Formula  Symmetry  Case  Theory  Result
Y2ZrN3  #12  -  DFT-r2SCAN  computed band gap Eg 0.00 eV
Nd2Pt3Sn5 (010)  #36  -  DFT-r2SCAN  surface energy γ 0.76 J/m2
thorite (thorium silicate)  -  -  DFT-r2SCAN  modulus of rigidity (G) 61 GPa; Young modulus 164 GPa
MgPt3Ga3  #148  -  DFT-r2SCAN  room-temperature resistivity 27.3 μΩ cm
Cr2O(PO4)  C2/c  -  Boltzmann equation in the hybrid HSE06  κC/(κP + κC) at 300 K (phonon BTE, HSE06) 5.17 %; average phonon linewidth-to-frequency ratio at 300 K from the Boltzmann transport equation with HSE06 1.52 %
Ca4ZnSe5 (10-11)  #160  -  DFT-r2SCAN  surface energy γ 0.48 J/m2
Sn5Te6  #166  temperature: 300  Boltzmann equation in PET-MAD, on a structure that the potential relaxed and DFT didn't  MLIP-BTE average phonon linewidth normalized by frequency at 300 K 2.02 %; proportion of lattice thermal conductivity due to interband phonon tunnelling at 300 K (Boltzmann transport, machine-learned interatomic potential) 12.49 %; four-phonon scattering fraction for heat-carrying phonons at 300 K (BTE, MLIP) 11.7 %; phonon mean free path at 50% cumulative lattice thermal conductivity at 300 K (BTE, machine-learning potential) 13.9 nm
NdCuAg  #12  -  r2SCAN, with independent particles  imaginary part of the film's refractive index at 248 nm 1.74; n_film(248 nm) 1.41
Sc3MgAg4  #123  -  DFT-PBEsol  formation energy per atom -0.29 eV per atom
BaIn2Sb4  #62  temperature: 600, bands: hse06, doping: 19  r2SCAN's bands fitted to HSE06's (with spin-orbit coupling)  HSE06+SOC band gap of the bands used (negative for band overlap) 0.49 eV
VS2I2  P-1  -  DFT-HSE06  computed band gap Eg 2.10 eV
Y3Si2  #127  -  DFT-r2SCAN  hyperbolic bandwidth 0.00 eV; chroma 4; CIE 1976 lightness (L*) 74; red–green coordinate a* -4; b* 0.0; minimum plasma energy over polarizations 2.40 eV